Computed values

Within r2SCAN+D3(BJ)-ATM, the (010) surface of KCNSe [P2_1/c, No. 14] (thickness t = 11.2 Å) is found to have an ionization energy of 5.68 eV.